Calculated properties

compound, functional, remark, result
Fm-3m TiN(100) on P4/nmm BaZrN2(001), r2SCAN+rVV10 with HSE06 band edges, this method failed a lab check: a barrier's change between two metals on one substrate, E_c − E_F at the interface -0.526 eV; E_F − E_v at the interface 2.51 eV
Ir/InP (110), r2SCAN with HSE06 band edges, this method failed a lab check: a barrier's change between two contacts on one III–V crystal; this method failed a lab check: a barrier's change between two nitrides or other such compounds on Si or Ge, E_c − E_F at the interface 0.112 eV; E_F − E_v at the interface 1.22 eV
Cu3Au (111) in contact with Si-ended La2SiO5 (010), r2SCAN+rVV10 with HSE06 band edges, -, E_c − E_F at the interface 2.45 eV
Rh (001) in contact with ZnF2 (110), r2SCAN+rVV10 with HSE06 band edges, -, E_c − E_F at the interface 2.18 eV
Fd-3m HfW2(100) on P63mc GaN(11-20), r2SCAN+rVV10 with HSE06 band edges, this method failed a lab check: a barrier's change between two metals on one substrate, E_c − E_F at the interface 1.13 eV; E_F − E_v at the interface 2.07 eV
Co(0001) on ZnAl2O4(001) (spinel structure), r2SCAN+rVV10 with HSE06 band edges, -, E_c − E_F at the interface 2.56 eV
WS2 monolayer supported on AuAl2 (111), r2SCAN+rVV10 with HSE06 band edges, "this method failed a lab check: a barrier's change between two contacts, against spectra", E_c − E_F at the interface 0.568 eV; E_F − E_v at the interface 1.50 eV
NiMnSb (111) [F-43m]/SiO2 (110) [I-42d] stack, r2SCAN+rVV10 with HSE06 band edges, this method failed a lab check: a barrier's change between two metals on one substrate, E_c − E_F at the interface 3.43 eV; E_F − E_v at the interface 4.40 eV
Ag on InGaAs2(001), r2SCAN with HSE06 band edges, this method failed a lab check: a barrier's change between two contacts on one III–V crystal; this method failed a lab check: a barrier's change between two nitrides or other such compounds on Si or Ge, E_c − E_F at the interface 0.0582 eV; E_F − E_v at the interface 0.461 eV
Cu (100) [Fm-3m]/BaO (100) [Fm-3m] stack, r2SCAN+rVV10 with HSE06 band edges, this method failed a lab check: a barrier's change between two metals on one substrate, E_c − E_F at the interface 0.951 eV; E_F − E_v at the interface 2.28 eV
Co2AlSi2 (01-11) [P-3m1]/CrN (100) [Fm-3m] stack, r2SCAN+rVV10 with HSE06 band edges, this method failed a lab check: a barrier's change between two metals on one substrate, E_c − E_F at the interface 0.370 eV; E_F − E_v at the interface 1.25 eV
NiSi/GaP (110), r2SCAN with HSE06 band edges, this method failed a lab check: a barrier's change between two contacts on one III–V crystal; this method failed a lab check: a barrier's change between two nitrides or other such compounds on Si or Ge, E_c − E_F at the interface 1.19 eV; E_F − E_v at the interface 1.04 eV